DFT results

Compound & Case & Functional & Remark & E$_B$(Cl 2p3/2) (E$_F$ = 0, calibrated to one experimental line) [eV] \\
\hline
0.25 ML O(hcp)/Ru(0001)-(2×2) & Cl atom (bonded to Si) of intact adsorbed SiCl2, coverage 0.99 per nm² & PBEsol ΔSCF on r²SCAN+rVV10 geometries & its lab check passed, but had no case like this; a bond of the surface opens & 198.95 \\